Simulation summary

TaCo6Ge6 (P6/mmm) | r2SCAN meta-GGA | electronic DOS in a window of about ±0.4 eV centered on the Fermi energy 0.586 states/eV per atom
TaNbN2 (Amm2), +1% [100] uniaxial strain | LAK | electronic DOS in a window of about ±0.4 eV centered on the Fermi energy 0.140 states/eV per atom
PtNi3Si4 (Pm) | TPSS | electronic DOS in a window of about ±0.4 eV centered on the Fermi energy 0.269 states/eV per atom
NbWV2O8 (Cmm2) | DFT (PBE) | electronic DOS in a window of about ±0.4 eV centered on the Fermi energy 0.400 states/eV per atom | degree of spin polarisation around E_F 14.69 % | max. atomic spin moment m_s 1.472 Bohr magnetons
LiFe6Ge4 (R-3m), +0.75% (0001) biaxial strain | DFT (PBEsol) (remark: doubtful: the average over energy may be far from the value at the Fermi level itself, and can even change the other way) | electronic DOS in a window of about ±0.4 eV centered on the Fermi energy 0.772 states/eV per atom | degree of spin polarisation around E_F -49.34 %
pyrite-type palladium diselenide, -1.2% [001] uniaxial strain | rev-vdW-DF2 | electronic DOS in a window of about ±0.4 eV centered on the Fermi energy 0.565 states/eV per atom | E_strained − E_unstrained 0.412 meV/atom | uniaxial normal stress (compression negative) -0.631 GPa
RhCu3Al8 (C2), -1.2% (001) biaxial strain | optB88-vdW | electronic DOS in a window of about ±0.4 eV centered on the Fermi energy 0.352 states/eV per atom
HfTi7N8 (P2/m), -1.5% biaxial strain in the (100) plane, other dimensions held | DFT (PBEsol) | electronic DOS in a window of about ±0.4 eV centered on the Fermi energy 0.378 states/eV per atom | E_strained − E_unstrained 10.51 meV/atom | mean in-plane stress (negative in compression) -11.85 GPa
Mn4ZnO8 (C2/m), +0.8% (001) biaxial strain | DFT (PBE) | electronic DOS in a window of about ±0.4 eV centered on the Fermi energy 0.333 states/eV per atom | degree of spin polarisation around E_F 47.94 % | max. atomic spin moment m_s 3.418 Bohr magnetons | E_strained − E_unstrained 1.125 meV/atom | mean in-plane stress (negative in compression) 2.239 GPa
Mo3ReS8 (Pmm2), (010) biaxial strain, ε_∥ = -4.5%, ε_⊥ = 0 | optB86b-vdW (remark: doubtful: the average over energy may be far from the value at the Fermi level itself, and can even change the other way) | electronic DOS in a window of about ±0.4 eV centered on the Fermi energy 0.216 states/eV per atom
SiSn (Cm), +2% biaxial strain in the (001) plane | revTPSS (remark: doubtful) | electronic DOS in a window of about ±0.4 eV centered on the Fermi energy 0.426 states/eV per atom | E_strained − E_unstrained 2.922 meV/atom
Cu3S2Se (P-6m2) | DFT-LDA | electronic DOS in a window of about ±0.4 eV centered on the Fermi energy 0.311 states/eV per atom
NbTe2 (niobium ditelluride) (Pa-3) | optB86b-vdW | electronic DOS in a window of about ±0.4 eV centered on the Fermi energy 1.317 states/eV per atom
W3NbSe3Te5 (Pm) | PBE+D3(BJ) | electronic DOS in a window of about ±0.4 eV centered on the Fermi energy 0.319 states/eV per atom
Ru3IrO8 (P2/m), +3% shear strain between [100] and [001] | DFT (PBE) | electronic DOS in a window of about ±0.4 eV centered on the Fermi energy 0.607 states/eV per atom | E_strained − E_unstrained 6.422 meV/atom | shear stress τ 6.402 GPa
Ba3Ag2 (R-3), +2% uniaxial strain along [11-20] | PW91 | electronic DOS in a window of about ±0.4 eV centered on the Fermi energy 0.833 states/eV per atom
Ag2GeO3 (Pmmn) | PBE+D3(BJ) (remark: doubtful) | electronic DOS in a window of about ±0.4 eV centered on the Fermi energy 0.103 states/eV per atom
Nb3TaO8 (C222), +2% biaxial strain in the (100) plane, other dimensions held | DFT (PBEsol) (remark: doubtful) | electronic DOS in a window of about ±0.4 eV centered on the Fermi energy 0.236 states/eV per atom
In6N5P (P3m1) | SCAN | electronic DOS in a window of about ±0.4 eV centered on the Fermi energy 0.056 states/eV per atom
Nb2WMoO8 (Pmmm) | r2SCAN meta-GGA | electronic DOS in a window of about ±0.4 eV centered on the Fermi energy 0.440 states/eV per atom
Co2SiO4 (Fd-3m) | AM05 | electronic DOS in a window of about ±0.4 eV centered on the Fermi energy 0.575 states/eV per atom | degree of spin polarisation around E_F -97.06 % | max. atomic spin moment m_s 2.570 Bohr magnetons [measured: Co2SiO4 (olivine, Pnma): ordered moment = 3.3 μB (for Co, neutron diffraction)]
ZrTa3Nb4N8 (P3m1), +0.5% (0001) biaxial strain | r2SCAN meta-GGA | electronic DOS in a window of about ±0.4 eV centered on the Fermi energy 0.223 states/eV per atom | E_strained − E_unstrained 1.162 meV/atom | mean in-plane stress (negative in compression) 3.690 GPa
Ir2PtCuAl8 (C222) | DFT (PBEsol) (remark: doubtful: the average over energy may be far from the value at the Fermi level itself, and can even change the other way) | electronic DOS in a window of about ±0.4 eV centered on the Fermi energy 0.426 states/eV per atom
Fe2Tl (Cmmm) | DFT (PBE) (remark: not the ground state) | electronic DOS in a window of about ±0.4 eV centered on the Fermi energy 0.735 states/eV per atom | max. atomic spin moment m_s 2.524 Bohr magnetons